DFT results

At the PBEsol at r²SCAN's lattice level, a beryllium–tellurium defect pair (Be_Ga–Te_Sb) in zinc-blende GaSb (F4̄3m, #216) (charge state 0, C_3v symmetry) shows a mean bond length d_Be–Sb from the defect Be to its 3 nearest Sb atoms (64-atom host supercell, 1×1×1 k-mesh) of 2.474 angstrom.